Within r2SCAN, Fe1 Ni1 Pt1 in Imm2 is found to have a density ρ of 13.39 g/cm^3, an energy relative to the most stable decomposition products of 46 meV/atom, a cohesive energy of the solid of 5.23 eV per atom and a total DOS at the Fermi energy of 0.53 per eV per atom.